titanium platinum silicide (TiPtSi) (space group P6$_3$mc, no. 186), neutral Pt on the Si site, 36-site supercell, all Δμ = 0 relative to the elemental phases | mBEEF (remark: doubtful: it includes the strain energy of another functional's geometry) | E$_{form}$ 0.54 eV
intermetallic Ru$_2$Rh (space group P$\bar{3}$m1, no. 164), neutral Ru on the Rh site, Rh-rich limit, 54-atom supercell | DFT (r2SCAN) | E$_{form}$ -0.03 eV
Pd6AgSb (space group P4/mmm), neutral O interstitial, 32-atom cell, from the pure elements | MACE-MPA-0 (machine-learned potential) | E$_{form}$ 0.71 eV
calcium zinc oxide (Ca$_2$ZnO$_3$) (space group Immm, no. 71), neutral O vacancy defect (site 1 of 2), 30-site supercell, all Δμ = 0 relative to the elemental phases | r2SCAN+D3(BJ) | E$_{form}$ 6.07 eV
hafnium tantalum niobium nitride (Hf$_3$Ta$_2$NbN$_6$) (space group P3m1, no. 156), neutral Nb on the Hf site (site 2 of 3), 48-site supercell, all Δμ = 0 relative to the elemental phases | PET-MAD-S 1.6 (machine-learned potential) | E$_{form}$ 0.97 eV
intermetallic ScNi$_5$Ga$_7$ (space group C2, no. 5), neutral Ni vacancy defect (next to 6 Ga and 4 Ni), 26-site supercell, all Δμ = 0 relative to the elemental phases | DFT (r2SCAN) | E$_{form}$ 1.47 eV
Nb2Mn3Ge (space group R-3m), neutral Ge-on-Nb antisite, 24-atom cell, from the pure elements | revTPSS (remark: doubtful: it includes the strain energy of another functional's geometry) | E$_{form}$ 0.92 eV
lead palladium oxide (PbPdO$_2$) (space group Imma, no. 74), neutral Pb on the Pd site, 32-site supercell, all Δμ = 0 relative to the elemental phases | DFT (r2SCAN) | E$_{form}$ 0.42 eV